{"formula": "In2Se2S", "sg": "I4_1md", "xc": "r2SCAN meta-GGA", "r2SCAN Boltzmann-transport lattice thermal conductivity κ_l along the best-conducting direction at 300 K [W/(m·K)]": 1.32}
{"formula": "YScO2(O2)", "sg": "P21/m", "xc": "r2SCAN meta-GGA", "r2SCAN Boltzmann-transport lattice thermal conductivity κ_l along the best-conducting direction at 300 K [W/(m·K)]": 13.34}
{"formula": "MgHgZn2Se4", "sg": "I-42m", "xc": "r2SCAN+rVV10", "r2SCAN Boltzmann-transport lattice thermal conductivity κ_l along the best-conducting direction at 300 K [W/(m·K)]": 2.67}
{"formula": "BaMg2O3", "sg": "C2/m", "case": "temperature: 300", "xc": "r2SCAN meta-GGA", "r2SCAN Boltzmann-transport lattice thermal conductivity κ_l along the best-conducting direction at 300 K [W/(m·K)]": 7.17, "direction-averaged phonon thermal conductivity of the isotopically pure crystal at 300 K from the Boltzmann transport equation with r2SCAN [W/(m·K)]": 5.32, "4-phonon to total scattering rate ratio for heat-carrying modes (phonon BTE, r2SCAN, 300 K) [%]": 12.9, "phonon mean free path at which the normalized cumulative κ_L reaches 0.5 (BTE with r2SCAN, T = 300 K) [nm]": 10.7, "a-axis lattice thermal conductivity at 300 K (r2SCAN, phonon BTE) [W/(m·K)]": 4.52, "b-axis lattice thermal conductivity at 300 K from the Boltzmann transport equation with r2SCAN [W/(m·K)]": 7.17}
{"formula": "Na3SbO4", "sg": "P2/c", "xc": "r2SCAN+rVV10", "r2SCAN Boltzmann-transport lattice thermal conductivity κ_l along the best-conducting direction at 300 K [W/(m·K)]": 4.75}
{"formula": "half-Heusler ScNiBi", "sg": "F-43m", "xc": "r2SCAN+rVV10", "r2SCAN Boltzmann-transport lattice thermal conductivity κ_l along the best-conducting direction at 300 K [W/(m·K)]": 12.04}
{"formula": "half-Heusler TiPtGe", "sg": "F-43m", "xc": "r2SCAN meta-GGA", "r2SCAN Boltzmann-transport lattice thermal conductivity κ_l along the best-conducting direction at 300 K [W/(m·K)]": 27.06}
{"formula": "Zn5Se4S", "sg": "I-4", "case": "temperature: 300", "xc": "r2SCAN meta-GGA", "r2SCAN Boltzmann-transport lattice thermal conductivity κ_l along the best-conducting direction at 300 K [W/(m·K)]": 15.87, "direction-averaged phonon thermal conductivity of the isotopically pure crystal at 300 K from the Boltzmann transport equation with r2SCAN [W/(m·K)]": 16.23, "4-phonon to total scattering rate ratio for heat-carrying modes (phonon BTE, r2SCAN, 300 K) [%]": 13.1, "phonon mean free path at which the normalized cumulative κ_L reaches 0.5 (BTE with r2SCAN, T = 300 K) [nm]": 254.4, "a-axis lattice thermal conductivity at 300 K (r2SCAN, phonon BTE) [W/(m·K)]": 15.87, "b-axis lattice thermal conductivity at 300 K from the Boltzmann transport equation with r2SCAN [W/(m·K)]": 15.87}
{"formula": "HgBeSe2", "sg": "I-42d", "xc": "r2SCAN meta-GGA", "r2SCAN Boltzmann-transport lattice thermal conductivity κ_l along the best-conducting direction at 300 K [W/(m·K)]": 1.55}
{"formula": "HfSnO4", "sg": "Cmmm", "xc": "r2SCAN meta-GGA", "r2SCAN Boltzmann-transport lattice thermal conductivity κ_l along the best-conducting direction at 300 K [W/(m·K)]": 46.83}
{"formula": "Zn5TeSe4", "sg": "I-4", "case": "temperature: 300", "xc": "r2SCAN meta-GGA", "r2SCAN Boltzmann-transport lattice thermal conductivity κ_l along the best-conducting direction at 300 K [W/(m·K)]": 12.84, "direction-averaged phonon thermal conductivity of the isotopically pure crystal at 300 K from the Boltzmann transport equation with r2SCAN [W/(m·K)]": 13.06, "4-phonon to total scattering rate ratio for heat-carrying modes (phonon BTE, r2SCAN, 300 K) [%]": 14.1, "phonon mean free path at which the normalized cumulative κ_L reaches 0.5 (BTE with r2SCAN, T = 300 K) [nm]": 154.9, "a-axis lattice thermal conductivity at 300 K (r2SCAN, phonon BTE) [W/(m·K)]": 12.84, "b-axis lattice thermal conductivity at 300 K from the Boltzmann transport equation with r2SCAN [W/(m·K)]": 12.84}
{"formula": "Mg2TeO5", "sg": "C2/c", "xc": "r2SCAN meta-GGA", "r2SCAN Boltzmann-transport lattice thermal conductivity κ_l along the best-conducting direction at 300 K [W/(m·K)]": 13.64}
{"formula": "In4SnSe8", "sg": "R3m", "xc": "r2SCAN+rVV10", "r2SCAN Boltzmann-transport lattice thermal conductivity κ_l along the best-conducting direction at 300 K [W/(m·K)]": 1.78}
{"formula": "ilmenite-type ZnSnO3", "xc": "r2SCAN meta-GGA", "r2SCAN Boltzmann-transport lattice thermal conductivity κ_l along the best-conducting direction at 300 K [W/(m·K)]": 7.54, "relative increase in r²SCAN κ_lat at T = 300 K on removing phonon-isotope scattering [%]": 1.22}
{"formula": "Cu2HgSiSe3S", "sg": "Cm", "xc": "r2SCAN meta-GGA", "r2SCAN Boltzmann-transport lattice thermal conductivity κ_l along the best-conducting direction at 300 K [W/(m·K)]": 1.43}
{"formula": "Mg3CdS4", "sg": "Pmn2_1", "case": "temperature: 300", "xc": "r2SCAN meta-GGA", "r2SCAN Boltzmann-transport lattice thermal conductivity κ_l along the best-conducting direction at 300 K [W/(m·K)]": 9.70, "direction-averaged phonon thermal conductivity of the isotopically pure crystal at 300 K from the Boltzmann transport equation with r2SCAN [W/(m·K)]": 9.25, "4-phonon to total scattering rate ratio for heat-carrying modes (phonon BTE, r2SCAN, 300 K) [%]": 9.8, "phonon mean free path at which the normalized cumulative κ_L reaches 0.5 (BTE with r2SCAN, T = 300 K) [nm]": 136.1, "a-axis lattice thermal conductivity at 300 K (r2SCAN, phonon BTE) [W/(m·K)]": 9.35, "b-axis lattice thermal conductivity at 300 K from the Boltzmann transport equation with r2SCAN [W/(m·K)]": 7.90}
{"formula": "Ag2Ga2SeS3", "sg": "C2", "xc": "r2SCAN+rVV10", "r2SCAN Boltzmann-transport lattice thermal conductivity κ_l along the best-conducting direction at 300 K [W/(m·K)]": 0.69}
{"formula": "Al2Si2O7", "sg": "P2_1/c", "xc": "r2SCAN meta-GGA", "r2SCAN Boltzmann-transport lattice thermal conductivity κ_l along the best-conducting direction at 300 K [W/(m·K)]": 21.29}
{"formula": "MgZn3S4", "sg": "P-43m", "xc": "r2SCAN+rVV10", "r2SCAN Boltzmann-transport lattice thermal conductivity κ_l along the best-conducting direction at 300 K [W/(m·K)]": 20.88}
{"formula": "Ba2CaUO6", "sg": "P2_1/c", "xc": "r2SCAN meta-GGA", "r2SCAN Boltzmann-transport lattice thermal conductivity κ_l along the best-conducting direction at 300 K [W/(m·K)]": 1.65}
{"formula": "Mg8ZnN6", "sg": "P63/mcm", "xc": "r2SCAN meta-GGA", "r2SCAN Boltzmann-transport lattice thermal conductivity κ_l along the best-conducting direction at 300 K [W/(m·K)]": 8.43}
{"formula": "Al2SbP", "sg": "I-42d", "xc": "r2SCAN+rVV10", "r2SCAN Boltzmann-transport lattice thermal conductivity κ_l along the best-conducting direction at 300 K [W/(m·K)]": 32.64}
{"formula": "K2Ca4Si8O21", "sg": "P-1", "xc": "r2SCAN meta-GGA", "r2SCAN Boltzmann-transport lattice thermal conductivity κ_l along the best-conducting direction at 300 K [W/(m·K)]": 1.93}
{"formula": "SiAsS", "sg": "P-1", "xc": "r2SCAN+rVV10", "r2SCAN Boltzmann-transport lattice thermal conductivity κ_l along the best-conducting direction at 300 K [W/(m·K)]": 19.41}